Computed values

py-sc-fermi, on r²SCAN's energies with HSE06's band edges gives trigonal MgSTeZn (P3m1) a log10 valence-band hole density (cm⁻³, T = 300 K) of 18.0.